Compound	Symmetry	Theory	Remark	Result
La₅Pb₄	No. 62	DFT-r2SCAN	-	electron occupation of the 5d subshell per lanthanum atom 2.0; normalized first moment of the occupied La 5d projected density of states about EF -1.64 eV; electron occupation of the 4f subshell per lanthanum atom 0.1; normalized first moment of the occupied La 4f projected density of states about EF -1.03 eV; electron occupation of the 6s subshell per lead atom 1.5; normalized first moment of the occupied Pb 6s projected density of states about EF -8.30 eV
CoRhIrPt	No. 99	DFT-r2SCAN	-	3d-projected local density of states at the Fermi level per eV per cobalt atom 1.21; 4d-projected local density of states at the Fermi level per eV per rhodium atom 1.06; 5d-projected local density of states at the Fermi level per eV per iridium atom 0.97; 5d-projected local density of states at the Fermi level per eV per platinum atom 0.60
La₂NiIr	No. 38	DFT-r2SCAN	-	DOS(EF) 0.59 per eV per atom
TiMnCoGa	No. 216	DFT-r2SCAN	-	E_f -0.31 eV/atom
Mg14ZnSn	Amm2	DFT-r2SCAN	-	average net Bader charge per Zn atom -1.81 e; average net Bader charge per Sn atom -2.67 e
C₄H₆Ag₂F₆O₇S₂	No. 2	r²SCAN+rVV10	-	B0 18 GPa
Sr₂YMg₉	No. 166	DFT-r2SCAN	metallic, and in good metals electrons carry most of the heat	Pugh ratio (K/G) 1.85; speed of sound (longitudinal) 4.92 km/s; sound velocity vT (shear mode) 2.76 km/s; average elastic wave velocity vm 3.07 km/s; Debye temperature θD 301 K; glass limit of κ_lat 0.63 W m-1 K-1
CuMnWO₆	No. 102	r²SCAN+SOC	-	Cu orbital moment for magnetization along the c axis 0.035 μ_B; Mn orbital moment for magnetization along the c axis -0.020 μ_B; W orbital moment for magnetization along the c axis -0.002 μ_B; orbital magnetic moment of copper with spins along the a axis 0.056 μ_B; orbital magnetic moment of manganese with spins along the a axis -0.021 μ_B; orbital magnetic moment of tungsten with spins along the a axis -0.004 μ_B